formula, system, functional, remark, ΔETS vs. neutral site + H2(g) [eV]
regular Al-O bond near the interface of orthorhombic HfO2(100) on amorphous Al2O3, "1.1 Å into the amorphous Al2O3 from interface 1, total charge 0, reaction: Al-O + H2 → Al-H + H-O", r²SCAN, one path at one site in one model; may include a change elsewhere in the stack; r2SCAN's zero-point terms may not suit the hybrids; not checked against measurements, 2.62